First-principles data

At the r²SCAN+rVV10 level, AgCuB2S4 (I-4, No. 82) shows a magnetic moment per atom of 0.0 Bohr magnetons per atom.